At the PET-MAD-S 1.6 (machine-learned potential) level, C2Mo3N4Zr3 [#164] shows a bulk modulus of 253 GPa. According to PET-OMAD-S (machine-learned potential), Ag3AuIn [#160] has a bulk modulus of 108 GPa. At the LDA level, ReSSe [#164] shows a bulk modulus of 63 GPa. At the MACE-MPA-0+D3(BJ) (machine-learned potential) level, BiMgSbSe4 [#12] shows a bulk modulus of 35 GPa. According to PET-OMat-S (machine-learned potential), FeMnTa2 [#123] has a bulk modulus of 215 GPa. According to MACE-MPA-0 (machine-learned potential), MgMnO8Ti4 [#216] has a bulk modulus of 157 GPa. At the PET-OMAD-S (machine-learned potential) level, Ba3Mo2O7 [#139] shows a bulk modulus of 139 GPa. According to PBEsol, LiNaO6Ta2 [#225] has a bulk modulus of 209 GPa.